Computed values

We ran r2SCAN+rVV10 on NiOF3 [C2/m] and found that its shortest distance from F to its first shell of neighbours is 1.764 Å and its longest distance from F to its first shell of neighbours is 2.033 Å.
We ran r²SCAN on V2OF5 [C2] (-3.6% biaxial strain in the (001) plane, other dimensions held) (remark: doubtful: the cells may be in different spin or electronic states, so their differences needn't come from the stated change) and found that its shortest distance from F to its first shell of neighbours is 1.918 Å and its longest distance from F to its first shell of neighbours is 1.958 Å.
When CF4 (perfluoromethane) [C2/c] is calculated with r2SCAN+D3(BJ), the shortest distance from F to its first shell of neighbours is 1.324 Å and the longest distance from F to its first shell of neighbours is 1.324 Å.
When PtF4 (platinum(IV) fluoride) [I4_1md] (+1.5% uniaxial strain along [110], other dimensions held) is calculated with GGA-PBEsol (remark: doubtful: the cell may not be fully relaxed), the shortest distance from F to its first shell of neighbours is 1.867 Å and the longest distance from F to its first shell of neighbours is 2.047 Å.